Simulation summary

RbNaAg2Te2 (space group P-3m1, no. 164) by GGA-PBEsol → K_0 27 GPa
TiRuRh2 (space group P4/mmm, no. 123) by HSE → K_0 269 GPa
SnSi5C6 (space group P3m1) by GFN1-xTB (tight binding) → K_0 201 GPa
ZrGaIn2 (space group I4/mmm) by GGA-PBEsol → K_0 96 GPa
PdNi2Ga (space group P4/mmm, no. 123) by GGA-PBEsol → K_0 198 GPa
VWRhAg (space group Pmmm, no. 47) by MACE-MPA-0 (machine-learned potential) (remark: doubtful: it relaxed to a cell whose proportions differ from the given one's by over 8%) → K_0 204 GPa
PtAl6Si2 (space group P-62m) by MACE-MPA-0 (machine-learned potential) → K_0 99 GPa
BaMg2Cu2 (space group I4/mmm) by PET-MAD-S 1.6 (machine-learned potential) → K_0 40 GPa
Sr2ZrAlO6 (space group Fm-3m, no. 225) by GGA-PBEsol → K_0 162 GPa
K2CdCl2Br2 (space group I4/mmm, no. 139) by HSE → K_0 19 GPa
Al3NPAs (space group Imm2, no. 44) by r²SCAN → K_0 107 GPa
PdCo2InSb (space group P3m1) by MACE-MPA-0 (machine-learned potential) → K_0 119 GPa
InAlAsBi (space group P222_1, no. 17) by DFT-LDA → K_0 52 GPa
TaAu2Cu (space group P4mm) by GGA-PBEsol → K_0 187 GPa
KRbMg2Ag2Te4 (space group C222, no. 21) by SevenNet-l3i5+D3(BJ) (machine-learned potential) → K_0 24 GPa
MgTiF6 (space group Fm-3m) by GGA-PBEsol → K_0 83 GPa
CaB2SiO6 (space group R-3, no. 148) by GGA-PBEsol → K_0 148 GPa
TiNbWN3 (space group Cm, no. 8) by GGA-PBEsol → K_0 348 GPa
TaPdS2 (space group P-6m2, no. 187) by PET-OMat-S (machine-learned potential) → K_0 106 GPa
Hf2SnGeO8 (space group I-4m2, no. 119) by MACE-MPA-0+D3(BJ) (machine-learned potential) → K_0 200 GPa
Mg2HfZn3 (space group P4/mmm, no. 123) by PET-MAD-S 1.6 (machine-learned potential) → K_0 69 GPa
Ti3WCN (space group Imm2, no. 44) by MACE-MPA-0 (machine-learned potential) → K_0 184 GPa
AgCdIrH6 (space group F-43m) by PET-MAD-S 1.6 (machine-learned potential) → K_0 82 GPa
IrSbP (space group P21/c) by SevenNet-0 (machine-learned potential) → K_0 121 GPa
InGaBP3 (space group Imm2) by GGA-PBEsol → K_0 95 GPa
Mg2InRu3Ir3Sn3 (space group Imm2) by SevenNet-l3i5 (machine-learned potential) → K_0 142 GPa
Ba4Zn2SbAsBi2 (space group Cm, no. 8) by GGA-PBEsol → K_0 28 GPa
Mg3Cd2ZnS6 (space group P-4m2, no. 115) by PET-OMat-S (machine-learned potential) → K_0 56 GPa
Ni2AgIn (space group P4/mmm) by HSE12s → K_0 131 GPa
K2SrZn2S4 (space group C2/m, no. 12) by GGA-PBEsol → K_0 25 GPa
Ag3VSe4 (space group P-43m, no. 215) by PET-MAD-S 1.6+D3(BJ) (machine-learned potential) → K_0 21 GPa
Zr2TiRh9 (space group P-3m1, no. 164) by GGA-PBEsol → K_0 245 GPa